Computed values

compound	space group	functional	shear modulus [GPa]	Young's modulus [GPa]
KSc₈Co₆Te₂ (potassium scandium cobalt telluride)	P4/mmm, No. 123	DFT-r2SCAN	31	76
MgSeO4·2H2O	R3	DFT-r2SCAN	21	54
intermetallic La₂CoCu₂	Cmcm, No. 63	DFT-PBEsol	17	46
ZnBeSi₂N₄	Pc, No. 7	DFT-r2SCAN	147	362